{"formula": "Ta2WN3", "sg": "P-6m2", "case": "(11-20) surface, 7.3 Å thin film", "xc": "r²SCAN", "theoretical band gap [eV]": 0.00}
{"formula": "Sr2Au4AgSn3", "sg": "P-4m2", "case": "neutral antisite strontium on the tin sublattice (5-fold site), 30-atom host supercell", "xc": "WC", "density of states within about 0.4 eV of the Fermi level [states/eV per atom]": 0.369}
{"formula": "Nb2WAlC2", "sg": "P63mc", "case": "In substituting for Al, 1 in 8", "xc": "r²SCAN+rVV10", "substitution energy [eV]": 0.53}
{"formula": "Ag2CdGeS4", "sg": "Pmn21", "case": "Bi substituting for Cd, 1 in 4", "measured": "undoped Ag2CdGeS4 (orthorhombic, Pna2_1, Pna21): band gap = 2.32 eV", "xc": "r²SCAN", "theoretical widest gap near the Fermi level [eV]": 0.649, "theoretical gap between filled and empty levels [eV]": 0.462}
{"formula": "TiNb5Ni9", "sg": "Cm", "xc": "r²SCAN", "energy of formation [eV/atom]": -0.13}
{"formula": "MgPb2I6", "sg": "C2/m", "case": "sheet, 3 layers", "xc": "HISS+SOC", "electron affinity [eV]": 4.06}
{"formula": "Hf2Ta4NbC7", "sg": "I4mm", "case": "boron-on-carbon substitution (site 7 of 7), 7.14% B-doped", "xc": "vdW-DF2", "density of states within about 0.4 eV of the Fermi level [states/eV per atom]": 0.311}
{"formula": "Cs2BrClF12", "sg": "R-3", "xc": "GW (G0W0@HSE06)", "theoretical band gap [eV]": 7.34}
{"formula": "Co3Al3Si", "sg": "R-3m", "case": "bismuth-on-silicon substitution, 1/4 substitution", "xc": "HSE06", "remark": "doubtful", "net spin moment of the cell [μB]": 7.417}
{"formula": "LaPdGaAl", "sg": "R3m", "xc": "PBEsol", "volume [Å³/atom]": 21.1}
{"formula": "Tl3BS3", "sg": "P2_1/m", "case": "cobalt-on-boron substitution, 1/4 substitution", "xc": "r²SCAN+rVV10", "net spin moment of the cell [μB]": 4, "largest spin moment on one atom [μB]": 2.454}
{"formula": "Mg4CuZn", "sg": "I422", "xc": "PBEsol", "remark": "without LO-TO splitting", "top optical phonon [cm-1]": 262}
{"formula": "AuAsTe", "sg": "Cm", "case": "(010) surface, 10.0 Å thin film", "xc": "PBEsol", "work function [eV]": 4.74}
{"formula": "BaSrCa4P2Sb2", "sg": "I4mm", "xc": "PBEsol", "remark": "doubtful: two programs disagree under PBEsol", "hole mass (harmonic mean over directions) [m_e]": 1.854}
{"formula": "Sb2S3", "sg": "P2_1/c", "case": "sheet, 4L", "measured": "bulk Sb2S3 (antimonite, Pnma): band gap = 1.7 eV", "xc": "HISS", "theoretical band gap [eV]": 2.83}
{"formula": "In2Al3P3S3", "sg": "Pmm2", "xc": "vdW-DF", "volume [Å³/atom]": 24.8}
{"formula": "Sc2GeS", "sg": "R-3m", "xc": "r²SCAN", "lattice constant a [Å]": 3.780, "lattice constant c [Å]": 18.88, "density [g/cm³]": 4.148, "mean distance to the nearest neighbour [Å]": 2.690, "shortest distance between two atoms [Å]": 2.689}
{"formula": "Ca2MnSe3", "sg": "Cmcm", "case": "gallium-on-manganese substitution, 1/6 substitution", "xc": "r²SCAN", "net spin moment of the cell [μB]": 24, "largest spin moment on one atom [μB]": 4.287}
{"formula": "BaSrGa4O8", "sg": "Imm2", "case": "lead-on-gallium substitution, 1/8 substitution", "xc": "GW (G0W0@r²SCAN)", "remark": "doubtful", "theoretical widest gap near the Fermi level [eV]": 2.009}
{"formula": "Al7NAs6", "sg": "R3", "case": "neutral aluminum vacancy (site 3 of 3), 42-atom host supercell", "xc": "TASK", "remark": "doubtful: the moment doesn't fit the electron count, so bands are partly filled on this k-mesh", "net spin moment of the cell [μB]": 1.5, "largest spin moment on one atom [μB]": 0.273}
{"formula": "La2CuSi", "sg": "R3m", "case": "(11-20) surface, 4.2 Å thin film", "xc": "PBEsol", "surface energy [J/m2]": 1.07}
{"formula": "Sc2C", "sg": "P-3m1", "case": "cadmium-on-scandium substitution, 1/18 substitution", "xc": "PBEsol", "density of states within about 0.4 eV of the Fermi level [states/eV per atom]": 0.753}
{"formula": "NbWSSe3", "sg": "Pmn2_1", "case": "sheet, 2L", "xc": "r²SCAN", "density of states within about 0.2 eV of the Fermi level [states/eV per atom]": 0.414}
{"formula": "KCrO2", "sg": "P6_3/mmc", "case": "(11-20) surface, 4.6 Å thin film", "xc": "r²SCAN+rVV10", "remark": "not the ground state", "largest spin moment on one atom [μB]": 2.620}
{"formula": "TaNb3W2C3", "sg": "P3m1", "case": "neutral antisite tungsten on the tantalum sublattice, 36-atom simulation cell, with respect to the elemental phases", "xc": "PET-OMat-S (machine-learned potential)", "defect formation energy [eV]": 0.91}
{"formula": "MgCo5Ga4", "sg": "P4/mmm", "case": "(110) surface, 8.1 Å thin film", "xc": "MACE-MPA-0 (machine-learned potential)", "surface energy [J/m2]": 1.52}
{"formula": "Ga4Al4AsSb7", "sg": "Cm", "case": "germanium-on-aluminum substitution (site 4 of 4), 1/12 substitution", "xc": "PBEsol", "remark": "doubtful", "substitution energy [eV]": 0.96}
{"formula": "Au5Ag2Al", "sg": "Pbam", "case": "(100) surface, 5.6 Å film", "xc": "r²SCAN", "remark": "doubtful: it includes the strain energy of another functional's geometry", "surface energy [J/m2]": 0.97}
{"formula": "TiTaC", "sg": "R3m", "case": "zirconium-on-tantalum substitution (site 1 of 2), 1/8 substitution", "xc": "r²SCAN-L", "remark": "doubtful: it includes the strain energy of another functional's geometry", "substitution energy [eV]": -0.07}
{"formula": "HfGe", "sg": "Fm-3m", "xc": "r²SCAN+SOC", "volume [Å³/atom]": 19.8}
{"formula": "L12 AlCu3", "xc": "vdW-DF3-opt1", "density of states within about 0.4 eV of the Fermi level [states/eV per atom]": 0.298}
{"formula": "Pt5In", "case": "(010) film, thickness ≈ 12 Å, Ag substituted for the outermost Pt", "xc": "HISS", "density of states within about 0.2 eV of the Fermi level [states/eV per atom]": 0.414}